Calculated properties

Crystal; Symmetry; Case; Theory; Remark; Result
Si6TiV2; C222; -; r2SCAN+SOC; -; density of states N(E) averaged over approximately E_F ± 0.2 eV 0.312 states/eV per atom
NbPtSi; P6_3mc; at the lattice parameters of HfPtSi; SCAN+rVV10; -; density of states N(E) averaged over approximately E_F ± 0.2 eV 0.941 states/eV per atom
Hf2InS; R3m; -; r²SCAN; -; "density of states N(E) averaged over approximately E_F ± 0.2 eV 0.538 states/eV per atom; ⟨v_F⟩ 3.359 10⁵ m/s; polarization-averaged intraband plasma energy 3.051 eV; in-plane Drude plasma frequency 3.388 eV; c-axis unscreened plasma energy 2.229 eV; product of resistivity and electron mean free path, averaged over directions 20.61 10⁻¹⁶ Ω m²"
CoLaY; Immm; -; PBEsol; doubtful: the average over energy may be far from the value at the Fermi level itself, and can even change the other way; density of states N(E) averaged over approximately E_F ± 0.2 eV 0.941 states/eV per atom